Simulation summary

Calculations on In2GaAlO6 in P-6m2 with PBE yield a G_Hill of 79.70 GPa, an E_Hill of 207.6 GPa, an elastic modulus C11 of 269.4 GPa, an elastic modulus C12 of 137.0 GPa and an elastic modulus C13 of 122.7 GPa. Calculations on YCo4Ge6 in I-42m with PBE yield a unit-cell edge length a of 6.294 angstrom and a c lattice constant of 8.589 angstrom. With PBEsol, we obtain for AuSn in Pm-3m a B0 of 93 GPa. Calculations on GaAl2As3 in P3m1 with PBEsol (remark: doubtful) yield an εs of 13.0. With PBE+D4, we obtain for zincblende gallium(III) antimonide in F-43m ((110)-plane biaxial strain: +2.4%, cell clamped out of plane) a strain energy of 12.64 meV/atom and a mean biaxial stress (tension positive) of 2.635 GPa. With LDA, we obtain for 2H-plumbous iodide ((0001)-plane biaxial strain: -2.25%, cell clamped out of plane) a calculated direct band gap of 1.831 eV. In the lab, unstrained PbI2 (P-3m1) shows a band gap of 2.3 eV. With r2SCAN, we obtain for BaNiS2 in P4/nmm a DOS within ~0.2 eV of EF of 0.410 states/eV per atom. Calculations on W5GeSi9 in Fmm2 (-2% biaxial strain in the (001) plane) with PBE yield an atomic volume of 13.4 Å3/atom. Calculations on Mg2ZnO3 in P3m1 (ordered P3m1 structure with 17% unlike-atom pairs) with r2SCAN yield a calculated direct band gap of 2.284 eV. Calculations on AlSc2Ga3N6 in P3m1 (-2% uniaxial strain along [0001]) with PBEsol yield a unit-cell edge length a of 3.056 angstrom, a c lattice constant of 14.40 angstrom, a mass density of 5.844 g cm⁻³, an average distance from each atom to its closest neighbor of 2.116 angstrom, a minimum distance from Ga to its nearest neighbors of 2.109 angstrom and a longest Ga–neighbour distance in the first coordination sphere of 2.145 angstrom. With RPBE, we obtain for hcp gold a lowest zone-center optical phonon frequency (negative if imaginary) of 32.30 1/cm. With SevenNet-0 (machine-learned potential), we obtain for MgZnNF in P-6m2 (-2% biaxial strain in the (0001) plane) (remark: without LO-TO splitting) a highest optical phonon frequency at Γ of 457 1/cm.